DFT results

Compound & Case & Method & Remark & Result \\
\hline
amorphous InGaZnO_x (In/Ga/Zn molar ratio 5/1/6) & O atom (bonded to 3 In and 1 Zn; 3.63 Å from the defect) at interstitial H (charge +1; as a hydroxyl; nearest metals Zn at 2.5 Å, In at 2.5 Å, Ga at 2.6 Å, Zn at 2.7 Å and Zn at 3.0 Å) & LAK on r2SCAN geometries & such values missed their lab check; a learned potential made the glass; includes a lasting rearrangement of the glass & ¹⁷O QCC (C_Q) -0.81 MHz \\
amorphous In-Zn-O with In:Zn = 1:1 & O atom (bonded to 2 In and 1 Zn; 3.63 Å from the defect) at an O vacancy holding one H (charge -1; as H on metal; the missing O was bonded to 2 In and 1 Zn; nearest metals In at 1.9 Å, Zn at 2.1 Å, In at 2.2 Å, In at 3.2 Å and Zn at 3.6 Å) & r2SCAN & such values missed their lab check; a learned potential made the glass; the structure isn't a minimum in HSE06; it may ionize in a larger cell; metals trap two of the electrons, and in HSE06 such forms are almost never as stable as charge +1 & ¹⁷O QCC (C_Q) -3.84 MHz; η_Q 0.85 \\
amorphous InGaZnO_x (In/Ga/Zn molar ratio 4/2/3) & O atom (bonded to 3 In and 1 Zn; 3.04 Å from the defect) at interstitial H (charge +1; as a hydroxyl; nearest metals Zn at 2.3 Å, In at 2.4 Å, Ga at 2.5 Å, Zn at 2.7 Å and In at 3.0 Å) & LAK on r2SCAN geometries & such values missed their lab check; a learned potential made the glass; includes a lasting rearrangement of the glass & ¹⁷O QCC (C_Q) 4.02 MHz \\
amorphous InGaZnO_x (In/Ga/Zn molar ratio 3/2/1) & O atom (bonded to 2 In and 1 Zn; 3.56 Å from the defect) at an O vacancy (charge +2; the missing O was bonded to 4 In; nearest metals In at 2.4 Å, In at 2.6 Å, In at 2.6 Å, In at 2.7 Å and Ga at 3.8 Å) & LAK on r2SCAN geometries & such values missed their lab check; a learned potential made the glass & ¹⁷O QCC (C_Q) 4.52 MHz \\
amorphous In-Ga-O with In:Ga = 3:1 & O atom (bonded to 4 In; 3.44 Å from the defect) at an O vacancy (charge +2; the missing O was bonded to 3 In; nearest metals In at 2.3 Å, In at 2.5 Å, In at 2.6 Å, In at 2.6 Å and Ga at 3.5 Å) & LAK on r2SCAN geometries & such values missed their lab check; a learned potential made the glass & ¹⁷O QCC (C_Q) 1.91 MHz \\
amorphous In-Ga oxide (In:Ga = 1:2) & O atom (bonded to 3 Ga; 2.78 Å from the defect) at interstitial H (charge -1; as a hydroxyl; nearest metals Ga at 2.3 Å, Ga at 2.6 Å, Ga at 2.7 Å, In at 2.8 Å and Ga at 3.1 Å) & HSE06 on r2SCAN geometries & such values missed their lab check; a learned potential made the glass; metals trap two of the electrons, and in HSE06 such forms are almost never as stable as charge +1; includes a lasting rearrangement of the glass & ¹⁷O QCC (C_Q) 5.28 MHz \\
InGaZnO4 (amorphous) & O atom (bonded to 1 In, 1 Ga and 2 Zn; 3.14 Å from the defect) at an O vacancy (charge +2; the missing O was bonded to 1 In and 3 Zn; nearest metals Zn at 2.0 Å, Zn at 2.1 Å, In at 2.3 Å, Zn at 2.6 Å and In at 3.2 Å) & HSE06 on r2SCAN geometries & such values missed their lab check; a learned potential made the glass & ¹⁷O QCC (C_Q) -2.28 MHz \\
amorphous Ga-Zn-O with Ga:Zn = 2:1 & O atom (bonded to 4 Ga; 3.46 Å from the defect) at an O vacancy holding two H (charge +2; as one H on metal and a hydroxyl; the missing O was bonded to 3 Ga; nearest metals Ga at 1.6 Å, Ga at 2.0 Å, Ga at 2.3 Å, Zn at 3.1 Å and Ga at 3.2 Å) & HSE06 on r2SCAN geometries & such values missed their lab check; a learned potential made the glass & ¹⁷O QCC (C_Q) 2.79 MHz \\
amorphous Ga2O3 & O atom (bonded to 3 Ga; 1.57 Å from the defect) at interstitial H (charge +1; as a hydroxyl; nearest metals Ga at 2.3 Å, Ga at 2.4 Å, Ga at 2.4 Å, Ga at 2.8 Å and Ga at 3.0 Å) & LAK on r2SCAN geometries & such values missed their lab check; a learned potential made the glass & ¹⁷O QCC (C_Q) 2.41 MHz \\
amorphous Ga-Zn-O with Ga:Zn = 1:2 & O atom (bonded to 4 Zn; 2.68 Å from the defect) at an O vacancy holding two H (charge 0; as two H on metals; the missing O was bonded to 1 Ga and 3 Zn; nearest metals Zn at 1.6 Å, Ga at 1.9 Å, Zn at 1.9 Å, Zn at 3.0 Å and Zn at 3.2 Å) & LAK on r2SCAN geometries & such values missed their lab check; a learned potential made the glass & ¹⁷O QCC (C_Q) 2.86 MHz \\
amorphous Ga-Zn-O with Ga:Zn = 1:1 & O atom (bonded to 2 Ga and 2 Zn; 2.87 Å from the defect) at an O vacancy (charge +2; the missing O was bonded to 1 Ga and 3 Zn; nearest metals Zn at 2.0 Å, Zn at 2.3 Å, Zn at 2.5 Å, Ga at 3.2 Å and Ga at 3.2 Å) & LAK on r2SCAN geometries & such values missed their lab check; a learned potential made the glass; includes a lasting rearrangement of the glass & ¹⁷O QCC (C_Q) 2.48 MHz \\
amorphous InGaZnO_x (In/Ga/Zn molar ratio 5/1/3) & O atom (bonded to 2 In and 2 Zn; 3.86 Å from the defect) at interstitial H (charge -1; as H on metal; nearest metals Zn at 1.7 Å, Ga at 1.7 Å, Zn at 2.8 Å, Zn at 2.9 Å and Ga at 3.1 Å) & LAK on r2SCAN geometries & such values missed their lab check; a learned potential made the glass; usually not the lowest form at this charge; includes a lasting rearrangement of the glass & ¹⁷O QCC (C_Q) 2.45 MHz \\
amorphous In-Zn-O with In:Zn = 1:5 & O atom (bonded to 4 Zn at 1.93 to 1.99 Å), pristine, quenched model 2 & r2SCAN with semicore states & such values missed their lab check; a learned potential made the glass & ¹⁷O QCC (C_Q) 1.57 MHz \\
amorphous InGaZnO_x (In/Ga/Zn molar ratio 1/1/2) & O atom (bonded to 2 Ga and 1 Zn at 1.85 to 2.06 Å), pristine, quenched model 3 & HSE06 on r2SCAN geometries & such values missed their lab check; a learned potential made the glass & ¹⁷O QCC (C_Q) 1.81 MHz \\
amorphous In-Ga-Zn oxide (In:Ga:Zn = 2:1:1) & O atom (bonded to 1 In, 1 Ga and 2 Zn; 2.90 Å from the defect) at interstitial H (charge -1; as H on metal; nearest metals Zn at 1.7 Å, In at 1.9 Å, In at 2.6 Å, Zn at 2.7 Å and In at 3.0 Å) & r2SCAN & such values missed their lab check; a learned potential made the glass; usually not the lowest form at this charge & ¹⁷O QCC (C_Q) 3.88 MHz; η_Q 0.15 \\
amorphous In-Ga-Zn oxide (In:Ga:Zn = 2:3:1) & O atom (bonded to 3 In; 3.90 Å from the defect) at interstitial H (charge -1; as H on metal; nearest metals In at 1.8 Å, Ga at 1.8 Å, Zn at 2.8 Å, Ga at 3.0 Å and In at 3.1 Å) & LAK on r2SCAN geometries & such values missed their lab check; a learned potential made the glass; usually not the lowest form at this charge & ¹⁷O QCC (C_Q) 4.86 MHz \\
amorphous InGaZnO_x (In/Ga/Zn molar ratio 2/1/2) & O atom (bonded to 3 In and 1 Zn at 2.03 to 2.27 Å), pristine, quenched model 4 & r2SCAN & such values missed their lab check; a learned potential made the glass & ¹⁷O QCC (C_Q) -3.11 MHz; η_Q 0.25 \\
amorphous In-Ga-Zn oxide (In:Ga:Zn = 1:2:1) & O atom (bonded to 2 In and 2 Zn; 2.48 Å from the defect) at interstitial H (charge -1; as H on metal; nearest metals Zn at 1.8 Å, In at 1.9 Å, Zn at 2.8 Å, Ga at 3.0 Å and Zn at 3.2 Å) & LAK on r2SCAN geometries & such values missed their lab check; a learned potential made the glass; usually not the lowest form at this charge; includes a lasting rearrangement of the glass & ¹⁷O QCC (C_Q) -1.68 MHz \\
amorphous InGaZnO_x (In/Ga/Zn molar ratio 3/1/2) & O atom (bonded to 3 In and 1 Zn; 3.22 Å from the defect) at interstitial H (charge -1; as a hydroxyl; nearest metals Zn at 2.4 Å, Zn at 2.4 Å, Zn at 2.6 Å, In at 2.6 Å and In at 2.7 Å) & r2SCAN & such values missed their lab check; a learned potential made the glass; it may ionize in a larger cell; metals trap two of the electrons, and in HSE06 such forms are almost never as stable as charge +1 & ¹⁷O QCC (C_Q) 2.15 MHz; η_Q 0.38 \\
amorphous In-Ga-O with In:Ga = 1:5 & O atom (bonded to 1 In and 2 Ga; to 2 In and 2 Ga without the defect; 2.20 Å from the defect) at an O vacancy holding one H (charge -1; as H on metal; the missing O was bonded to 1 In and 3 Ga; nearest metals Ga at 1.5 Å, Ga at 2.1 Å, Ga at 2.1 Å, In at 2.3 Å and In at 3.5 Å) & LAK on r2SCAN geometries & such values missed their lab check; a learned potential made the glass; metals trap two of the electrons, and in HSE06 such forms are almost never as stable as charge +1 & ¹⁷O QCC (C_Q) 2.79 MHz \\
amorphous InGaZnO_x (In/Ga/Zn molar ratio 2/2/1) & O atom (bonded to 3 In and 1 Ga; 3.99 Å from the defect) at interstitial H (charge +1; as a hydroxyl; nearest metals In at 2.6 Å, In at 2.8 Å, In at 2.9 Å, In at 3.0 Å and Ga at 3.1 Å) & HSE06 on r2SCAN geometries & such values missed their lab check; a learned potential made the glass & ¹⁷O QCC (C_Q) -3.69 MHz \\
amorphous InGaZnO_x (In/Ga/Zn molar ratio 3/1/1) & O atom (bonded to 4 In at 2.11 to 2.36 Å), pristine, quenched model 1 & r2SCAN & such values missed their lab check; a learned potential made the glass & ¹⁷O QCC (C_Q) 2.90 MHz; η_Q 0.54 \\
amorphous InGaZnO_x (In/Ga/Zn molar ratio 1/4/1) & O atom (bonded to 1 In, 2 Ga and 1 Zn; to 1 In and 2 Ga without the defect; 3.51 Å from the defect) at interstitial H (charge -1; as a hydroxyl; nearest metals Ga at 2.4 Å, Ga at 2.5 Å, In at 2.6 Å, Ga at 2.7 Å and In at 2.9 Å) & r2SCAN & such values missed their lab check; a learned potential made the glass; metals trap two of the electrons, and in HSE06 such forms are almost never as stable as charge +1; includes a lasting rearrangement of the glass & ¹⁷O QCC (C_Q) 3.45 MHz; η_Q 0.47 \\
amorphous In-Ga oxide (In:Ga = 1:1) & O atom (bonded to 2 In and 1 Ga; 3.71 Å from the defect) at interstitial H (charge -1; as a hydroxyl; nearest metals Ga at 2.4 Å, Ga at 2.5 Å, Ga at 2.5 Å, Ga at 2.8 Å and In at 2.9 Å) & HSE06 on r2SCAN geometries & such values missed their lab check; a learned potential made the glass; it may ionize in a larger cell; metals trap two of the electrons, and in HSE06 such forms are almost never as stable as charge +1; includes a lasting rearrangement of the glass & ¹⁷O QCC (C_Q) 5.73 MHz \\